{"formula": "Zn4SnSiO8", "sg": "I-4", "xc": "PBEsol", "formation enthalpy [eV atom⁻¹]": -1.7}
{"formula": "ordered InSe0.875S0.125", "sg": "Pm", "xc": "LDA", "formation enthalpy [eV atom⁻¹]": -0.5}
{"formula": "N2NbZr", "sg": "P4/mmm", "xc": "PET-MAD-S 1.6 (machine-learned potential)", "formation enthalpy [eV atom⁻¹]": -1.5}
{"formula": "ordered Ta0.5Nb0.5P", "sg": "Pmm2", "case": "ordered Pmm2 structure with 25% unlike-atom pairs", "xc": "PET-OMAD-S (machine-learned potential)", "formation enthalpy [eV atom⁻¹]": -1.1}
{"formula": "cubic perovskite MoO3Pb", "sg": "Pm-3m", "xc": "r2SCAN", "remark": "doubtful: it includes the strain energy of another functional's geometry", "formation enthalpy [eV atom⁻¹]": -1.8}
{"formula": "ZrTiS2Se2", "sg": "P-3m1", "xc": "LAK", "remark": "doubtful: it includes the strain energy of another functional's geometry", "formation enthalpy [eV atom⁻¹]": -1.5}
{"formula": "GeO2Zn", "sg": "P3m1", "xc": "r2SCAN", "remark": "doubtful: it includes the strain energy of another functional's geometry", "formation enthalpy [eV atom⁻¹]": -1.1}
{"formula": "K6Ni2O5", "sg": "C2/m", "xc": "PBE+U", "formation enthalpy [eV atom⁻¹]": -1.3}
{"formula": "2H-Se2Ta", "sg": "P63/mmc", "xc": "PBE+D3(BJ)", "formation enthalpy [eV atom⁻¹]": -0.8}
{"formula": "Al4As5Ga2Sb", "sg": "P3m1", "xc": "PBE", "formation enthalpy [eV atom⁻¹]": -0.4}
{"formula": "Ba3Hf2O9Zr", "sg": "P4/mmm", "xc": "SevenNet-0 (machine-learned potential)", "formation enthalpy [eV atom⁻¹]": -3.4}
{"formula": "ordered NbS0.5SeTe0.5", "sg": "P3m1", "xc": "r²SCAN+D3(BJ)", "formation enthalpy [eV atom⁻¹]": -0.9}